Stillinger-Weber (force field) gives triclinic Zn6S2TeSe3 (No. 1) a mean atomic volume of 22.8 Å3/atom.
AM05 gives a Re dopant on a Ge site (Re_{Ge}) in chalcopyrite CdGeAs2 (on 1 of 8 sublattice sites) (remark: doubtful) a net μ_spin per cell of 0.116 μ_B and a maximum spin magnetic moment on a single atom of 0.050 μ_B.
EV93 predicts that a Ga dopant on a Sn site (Ga_{Sn}) in tetragonal Cd3SnSe4 (No. 121) (on 1 of 4 sublattice sites) has a calculated largest gap near EF of 0.345 eV and a calculated energy gap between occupied and unoccupied states of 0.000 eV.
HSE06 gives the monoclinic In2HfSiO7 (010) surface (No. 8) (d_slab = 8.8 Å) a surface energy γ of 1.03 J/m2.
HSE06 gives the neutral Cu interstitial (Cu_{i}) in monoclinic NaLa2TlTe4 (No. 10) (calculated in a cell of 32 atoms) a calculated largest gap near EF of 1.274 eV and a calculated energy gap between occupied and unoccupied states of 0.000 eV.
PBEsol predicts that the tetragonal Sr4AuGa (101) surface (No. 123) (d_slab = 11.1 Å) has a surface energy γ of 0.69 J/m2.
r2SCAN gives monoclinic Zr3Cu4Al2 (No. 12) a mean atomic volume of 16.4 Å3/atom.
HISS gives the (001) surface of Ba2SnTe3 (C2/c) (18.1 Å film) a calculated VBM–CBM gap of 2.22 eV.
PBEsol gives the orthorhombic ThCrS3 (100) surface (No. 62) (d_slab = 3.5 Å) (remark: not the ground state) a mean NN distance of 2.457 angstrom, an extent of the slab's atomic coordinates along the surface normal of 2.678 angstrom and a smallest interatomic separation of 2.381 angstrom.
SCAN+rVV10 gives the (11-20) surface of PdAuSnBi (P3m1) (8.6 Å film) an electron work function of 4.59 eV.
LAK gives SnGe2SiSe7S (P1) a conduction-band effective mass of 1.32 mₑ.
r2SCAN predicts that tetragonal HgGa2Po4 (No. 121) has a calculated energy gap between occupied and unoccupied states of 0.000 eV.
PET-MAD-S 1.6 (machine-learned potential) gives monoclinic Mg2Cd3Se2Te3 (No. 8) a K0 of 41 GPa.
HSE06 predicts that a Mg dopant on a Mo site (Mg_{Mo}) in trigonal MoP (No. 156) (on 1 of 18 sublattice sites) (remark: doubtful: it includes the strain energy of another functional's geometry) has an energy of substitution of 1.84 eV.
HSE06 predicts that a Zn dopant on a Ga site (Zn_{Ga}) in rhombohedral GaAl4As2Sb3 (No. 160) (Zn doping level: 25%) has a calculated energy gap between occupied and unoccupied states of 0.000 eV.
r2SCAN gives a Ga dopant on a Zn site (Ga_{Zn}) in tetragonal AgZn2AlS4 (No. 121) (on 1 of 8 sublattice sites) an energy of substitution of 1.72 eV.